Computed values

Q: What does DFT (r2SCAN) give for TiWAl2 [I4/mmm]?
A: The enthalpy of formation is -0.3 eV per atom.

Q: What does DFT (r2SCAN) give for NiRh2 [P63/mmc]?
A: The enthalpy of formation is 0.1 eV per atom.

Task: estimate the DFT (r2SCAN) result for Mg6Al2O9 [P-31m, trigonal].
Answer: enthalpy of formation -3.0 eV per atom

Q: What does DFT (r2SCAN) give for LuNiIn2 [Cmcm, orthorhombic]?
A: The enthalpy of formation is -0.5 eV per atom.

Task: estimate the DFT (r2SCAN) result for Pr5As2O10Cl [C2/m, monoclinic].
Answer: enthalpy of formation -3.0 eV per atom

Q: What does DFT (r2SCAN) give for Ta3Ga2N2 [P-6m2, hexagonal]?
A: The enthalpy of formation is -0.8 eV per atom.

Task: estimate the r²SCAN+U result for Ca12Cr11TaO48 [C222, orthorhombic].
Answer: enthalpy of formation -2.5 eV per atom

Q: What does r²SCAN+rVV10 give for NdBi15SbOSe10 [Pm, monoclinic]?
A: The enthalpy of formation is -0.5 eV per atom.

Task: estimate the DFT (r2SCAN) result for MgGaBO4 [Imma].
Answer: enthalpy of formation -2.3 eV per atom

Q: What does DFT (r2SCAN) give for LiBaBeO(BO3) [P31c, trigonal]?
A: The enthalpy of formation is -2.8 eV per atom.

Task: estimate the SCAN result for TiTaO4 [P2_1, monoclinic].
Answer: enthalpy of formation -3.1 eV per atom

Task: estimate the DFT (r2SCAN) result for InCr2Ti3N4 [P63/mmc].
Answer: enthalpy of formation -1.3 eV per atom

Q: What does hybrid DFT (HSE06) give for Be2B2O5 [Cmc21]?
A: The enthalpy of formation is -2.6 eV per atom.

Task: estimate the r²SCANh result for Ag32O16N16SeS7 [P1].
Answer: enthalpy of formation 0.0 eV per atom

Task: estimate the DFT (r2SCAN) result for TaNbC [P-3m1, trigonal].
Answer: enthalpy of formation -0.6 eV per atom

Task: estimate the DFT (r2SCAN) result for NaHf2Ta2Al13Si [P4/nmm, tetragonal].
Answer: enthalpy of formation -0.4 eV per atom